Computed values

Crystal, Space group, Case, Method, Theoretical band gap [eV]
Rh2V3(101) slab, "I4/mmm, #139", 8.6 Å slab, HISS, 0.00